{"compound": "Sr3Ni7N4", "space_group": "Immm", "method": "DFT (r2SCAN)", "calculated band-gap energy [eV]": 0.00}
{"compound": "cubic MnSc2O4(111)", "space_group": "Fd-3m", "method": "DFT (r2SCAN)", "specific surface energy [J/m²]": 1.62}
{"compound": "triclinic Hf7N8(1-20)", "space_group": "P-1", "method": "DFT (r2SCAN)", "electron work function [eV]": 2.22}
{"compound": "tetragonal Fe5B3", "space_group": "I4/mcm", "method": "DFT (r2SCAN)", "μ_0M (r2SCAN) [T]": 1.86}
{"compound": "tetragonal YFe2Si2", "space_group": "I4/mmm", "method": "DFT (r2SCAN)", "calculated density [g/cc]": 5.47, "energy relative to competing phases [meV per atom]": -33, "atomization energy per atom [eV atom⁻¹]": 5.14, "Fermi-level density of states [per eV per atom]": 0.27}
{"compound": "hexagonal Ti2PbC", "space_group": "P63/mmc", "method": "DFT (PBEsol)", "net spin moment [μB per atom]": 0.00}
{"compound": "Cs3Co2F9", "space_group": "C2/c", "method": "r2SCAN+U", "remark": "the magnetic order is undecided", "largest atomic magnetic moment [Bohr magnetons]": 3.06, "net magnetization [T]": 0.37, "energy of the lowest non-ferromagnetic order relative to the ferromagnetic state [meV per magnetic atom]": 0.0}
{"compound": "Heusler Pd2HfIn", "method": "DFT (r2SCAN)", "net spin moment [μB per atom]": 0.00}
{"compound": "tetragonal Sr2ZnN2", "space_group": "I4/mmm", "method": "hybrid DFT (HSE06)", "calculated smallest direct gap [eV]": 1.69}
{"compound": "orthorhombic YFe2Al", "space_group": "Pmma", "method": "the RPA on formation and cohesion (on r2SCAN's orbitals)", "atomisation energy per atom within the random phase approximation (RPA) [eV atom⁻¹]": 4.27, "RPA-calculated E_form [eV atom⁻¹]": -0.285}
{"compound": "SrH(OH)", "space_group": "P21/m", "method": "DFT (r2SCAN)", "net spin moment [μB per atom]": 0.00}
{"compound": "monoclinic CsAlS2", "space_group": "C2/c", "method": "DFT (r2SCAN)", "atomic volume [Å^3/atom]": 31.3}
{"compound": "tetragonal FeCo5Ga2", "space_group": "P4/mmm", "method": "DFT (r2SCAN)", "largest atomic magnetic moment [Bohr magnetons]": 3.05, "net magnetization [T]": 1.37, "magnitude of the spin polarization at the Fermi level [%]": 9, "energy of the lowest non-ferromagnetic order relative to the ferromagnetic state [meV per magnetic atom]": 96}
{"compound": "rhombohedral MgMnO3", "space_group": "R-3", "method": "r2SCAN+U", "calculated smallest direct gap [eV]": 2.69}
{"compound": "cubic Ag3(SeO4)F", "space_group": "P-43m", "method": "DFT (r2SCAN)", "bulk elastic modulus [GPa]": 71}
{"compound": "orthorhombic V5Co", "space_group": "Cmmm", "method": "DFT (r2SCAN)", "calculated band-gap energy [eV]": 0.00}